First-principles data

amorphous InGaZnO4, O atom (bonded to 2 In and 1 Ga; 2.33 Å from the defect) at an O vacancy holding two H (charge +2; as one H on metal and a hydroxyl; the missing O was bonded to 3 In and 1 Zn; nearest metals In at 1.8 Å, Zn at 2.0 Å, In at 2.4 Å, In at 2.6 Å and Ga at 3.5 Å) by LAK on r²SCAN geometries (remark: such values missed their lab check; a learned potential made the glass; includes a lasting rearrangement of the glass) => ¹⁷O QCC (C_Q) 6.05 MHz